Formula & Space group & Case & Method & Remark & Isotropic ¹⁷O hyperfine coupling a [MHz] & Axial ¹⁷O hyperfine coupling b (A∥ = a + 2b) [MHz] & Quadrupole coupling eQVzz/h of ¹⁷O [MHz] & Net spin on the atom (in its Voronoi cell) [electrons] \\
\hline
polar orthorhombic HfO2 & Pca2_1 & nitrogen-silicon pair (N(O)–Si(Hf)), charge 0, spin 1/2, on the O site with 3 Hf at a mean 2.10 Å, about C1 symmetry, nucleus: O with 3 Hf at 2.01 to 2.16 Å, 2.88 Å from the atom with the most spin & PBEsol on HSE06 geometries & this charge is never the stable one; the electron may be partly the host's own & -5.23 & -3.22 & 1.68 & 0.019 \\
α-Al2O3 & - & cadmium substituting for aluminum (Cd(Al)), charge 0, spin 1/2, about C1 symmetry, nucleus: O with 3 Al at 1.83 to 1.95 Å and 1 Cd at 2.23 Å, 2.67 Å from the atom with the most spin & DD-PBE0 on HSE06 geometries & - & -8.34 & -11.2 & 2.49 & 0.061 \\